Computed values

Calculations on a 2D form of triclinic GaS₂ (P1̄) (2L) with HSE06+D3 yield a cleaving energy of 0.20 J/m².

With HISS, we obtain for the (001) surface of Ti3CN2 (Cmcm) (8.5 Å film) (remark: doubtful: it includes the strain energy of another functional's geometry) a γ_surf of 1.59 J/m².

Calculations on a neutral missing Ga atom (v_Ga) (site 1 of 4) in tetragonal La₂NiGa₁₀ (I4/mmm) (supercell of 26 atoms) with hybrid DFT (HSE06) yield a DOS within ~0.4 eV of EF of 0.255 states/eV per atom.

With DFT (PBEsol), we obtain for rhombohedral CoSnF₆(101̄0) surface (R3̄) (7.6-Å-thick slab) a largest single-site spin moment (m_max) of 2.600 μ_B.

Calculations on the (001) surface of PuB12 (Fm-3m) (11.1 Å film) with PET-OMat-S (machine-learned potential) yield a γ_surf of 3.35 J/m².

Calculations on a Cd substitutional on In (Cd_In) (site 4 of 4) in tetragonal Ca₂LaIn₉ (P4/mmm) (on 1 of 18 sublattice sites) with BEEF-vdW yield a DOS within ~0.4 eV of EF of 0.519 states/eV per atom.

With DFT (PBEsol), we obtain for the neutral Pb self-interstitial (Pbᵢ) in trigonal Pb₂Sn₄Se₅Te (P3m1) (36-atom simulation cell, with respect to the elemental phases) (remark: doubtful: a label or description may not fit the structure that was computed) a formation energy of 2.21 eV.

Calculations on monoclinic Rb₂Cd₂OSe₂(010) surface (C2/m) (8.5-Å-thick slab) with hybrid DFT (HSE06) yield a theoretical bandgap of 2.38 eV.